DFT results

crystal; case; method; remark; result
alpha-cristobalite SiO2 (101) surface carrying 4.9 × 10¹⁴ single silanols/cm²; band of the O-H stretch of weakly hydrogen-bonded OH bonded to Si (one mode per cell) at the reacting site after the step O-HfCl3* + glycol → O-HfCl2(OCH2CH2OH)* + HCl (earlier: HfCl4 binds at O-H and loses Cl as HCl), cell area 1.6 nm²; PBEsol; "not checked against measurements; another conformer than in r2SCAN+rVV10; the product may have lower forms; rough, from few k-points"; IR band intensity per simulation cell (sum over both field directions parallel to the surface) 320 km/mol
hydroxylated monoclinic ZrO2(001), with 7.5 bridging OH per nm²; "band of the bend of OH bonded to two Zr (the highest in wavenumber of 4 such; one mode per cell) at the reacting site after the step O-H* + MoO2Cl2 → O-MoO2Cl* + HCl, 1.1 nm² cell"; rev-vdW-DF2; "not checked against measurements; the product may have lower forms"; per-cell infrared absorption intensity for light polarized normal to the surface 0.3 km/mol
β-Si3N4(0001) with 6.0 NH2 and 6.0 NH per nm²; band of the scissor of NH2 bonded to Si (one mode per cell) at the reacting site after the step N-HfCl3* + N2H4 → N-HfCl2(NHNH2)* + HCl (earlier: HfCl4 binds at N-H and loses Cl as HCl), 1.5 nm² cell; PBEsol; "not checked against measurements; the product may have lower forms"; per-cell infrared absorption intensity for light polarized normal to the surface 13 km/mol
Si(100)-(2×1):H,NH2 (one of each per dimer, NH2 at the same end of every dimer in a row); "band of the rock of CH3 bonded to N (mixed with the rock of CH3 bonded to C; the lower in wavenumber of 2 such; 6 modes per cell) at the reacting site after the step N-H* + Hf(NEtMe)4 → N-Hf(NEtMe)3* + HNEtMe, cell area 1.2 nm²"; r2SCAN+rVV10; "not checked against measurements; the product may have lower forms"; per-cell infrared absorption intensity for light polarized normal to the surface 3.1 km/mol
amorphous InGaZnO4 with 6.9 OH per nm²; band of the O-H stretch of OH bonded to Ga (one mode per cell) at the reacting site before the step O-H* + WF6 → O-WF5* + HF, 1.2 nm² cell; PBEsol; "not checked against measurements; one small patch, and a learned potential made the glass"; per-cell infrared absorption intensity for light polarized normal to the surface 11 km/mol
hydroxyl-terminated α-Al2O3(0001) (15.3 μ-OH/nm²); band of the Al-O stretch of OH bonded to two Al (2 modes per cell) at the reacting site after the step O-SiMe3* + ZnEt2 → O-ZnEt* + SiMe3Et (earlier: SiMe3(NMe2) binds at O-H and loses NMe2 as HNMe2), cell area 1.4 nm²; PBEsol; "not checked against measurements; another conformer than in r2SCAN+rVV10; the product may have lower forms; less sure, as it couples to atoms that were held"; per-cell infrared absorption intensity for light polarized normal to the surface 42 km/mol
unpassivated Ge(100) reconstructed into asymmetric dimers with p(2×2) periodicity; "band of the rock of CH3 bonded to N (the 2nd highest in wavenumber of 3 such; 4 modes per cell) at the reacting site after the step Hf(NMe2)4 → Hf(NMe2)3* + NMe2*, cell area 1.3 nm²"; PBEsol; "not checked against measurements; another conformer than in r2SCAN+rVV10; the product may have lower forms; rough, from few k-points"; IR band intensity per simulation cell (sum over both field directions parallel to the surface) 140 km/mol
clean Si0.5Ge0.5(001) (2 × 1); "band of the Si-Si stretch of SiH2 bonded to C and Si (mixed with the motion of the slab's own bonds; one mode per cell) at the reacting site after the step SiH3CH3(g) → SiH2CH3* + H* (at the two atoms of one dimer (bare Si and bare Si)), cell area 2.5 nm²"; PBEsol; "not checked against measurements; the product may have lower forms; rough, from few k-points"; IR band intensity per simulation cell (sum over both field directions parallel to the surface) 0.3 km/mol
pristine Mo(110); "band of the C-H stretch of CH bonded to two C, Mo and Pt (mixed with the C-H stretch of CH bonded to two C and three Mo; one mode per cell) at the reacting site after the step Pt(MeCp)Me3 → Pt(MeCp)Me2* + Me*, cell area 1.1 nm²"; rev-vdW-DF2; "not checked against measurements; other bonds also changed, which the equation doesn't show; the product may have lower forms"; per-cell infrared absorption intensity for light polarized normal to the surface 0.4 km/mol
pristine Ru(0001); "band of the skeletal bend at Si bonded to three F and two Ru (mixed with the Ru-F stretch of F bonded to Ru and Si; the lower in wavenumber of 2 such; one mode per cell) at the reacting site before the step F* + SiF3* → SiF4 (earlier: SiF4 dissociates at its bond to F), cell area 1.0 nm²"; r2SCAN+rVV10; not checked against measurements; per-cell infrared absorption intensity for light polarized normal to the surface 0.0 km/mol
pristine Rh(111); band of the Rh-O stretch of O bonded to Mo and Rh (2 modes per cell) at the reacting site after the step MoO2Cl2 → MoO2Cl* + Cl*, cell area 1.0 nm²; rev-vdW-DF2; "not checked against measurements; the product may have lower forms"; per-cell infrared absorption intensity for light polarized normal to the surface 3.5 km/mol
pristine TiN(100); "band of the antisymmetric Ti-N stretch of N bonded to Mo and five Ti (mixed with the N-Mo stretch of Mo bonded to Cl, N and two O; the higher in wavenumber of 2 such; one mode per cell) at the reacting site after the step MoO2Cl2 → MoO2Cl* + Cl*, cell area 1.2 nm²"; rev-vdW-DF2; "not checked against measurements; the product may have lower forms"; per-cell infrared absorption intensity for light polarized normal to the surface 0.1 km/mol
Ir(111), with a quarter layer of O in fcc hollows (2×2); band of the antisymmetric Ru-C stretch of CH bonded to two C and Ru (4 modes per cell) at the reacting site after the step RuCp2 → C10H9Ru* + H* (RuCp2 dissociates at a C-H bond of a ring), 1.0 nm² cell; rev-vdW-DF2; "not checked against measurements; the product may have lower forms"; per-cell infrared absorption intensity for light polarized normal to the surface 13 km/mol
clean (0001) facet of hexagonal La2O3; band of the symmetric C-H stretch of CH3 bonded to N (one mode per cell) at the reacting site after the step SiMe3(NMe2) → SiMe3* + NMe2*, cell area 1.2 nm²; PBEsol; "not checked against measurements; the product may have lower forms; rough, from few k-points"; IR band intensity per simulation cell (sum over both field directions parallel to the surface) 52 km/mol
hydroxylated monoclinic HfO2(-111) with terminal and bridging OH densities of 2.3 and 2.3 nm⁻² respectively; band of the O-H stretch of hydrogen-bonded OH bonded to two Hf (2 modes per cell) at the reacting site before the step O-H* + SiCl4 → O-SiCl3* + HCl, cell area 1.3 nm²; r2SCAN+rVV10; not checked against measurements; per-cell infrared absorption intensity for light polarized normal to the surface 75 km/mol
pristine Al(111); band of the symmetric Ru-C stretch of CH bonded to two C and Ru (one mode per cell) at the reacting site after the step RuCp2 → Ru(C5H5)* + C5H5*, cell area 1.1 nm²; r2SCAN+rVV10; "not checked against measurements; the product may have lower forms"; per-cell infrared absorption intensity for light polarized normal to the surface 0.0 km/mol